Simulation summary

An In atom (bonded to 6 O at 2.05 to 2.32 Å) in In-Ga-Zn oxide (amorphous, 2:1:1 metal atomic ratio) (defect-free, quenched sample 4) was studied in LAK on r2SCAN geometries (remark: such values missed their lab check, which had only other elements; a learned potential made the glass), where its QCC C_Q for In-115 equals 200 MHz.

Within LAK on r2SCAN geometries, an In atom (bonded to 6 O at 2.10 to 2.57 Å) in In-Ga-Zn oxide (amorphous, 2:2:1 metal atomic ratio) (defect-free, quenched sample 8) (remark: such values missed their lab check, which had only other elements; a learned potential made the glass) is found to have a QCC C_Q for In-115 of -172 MHz.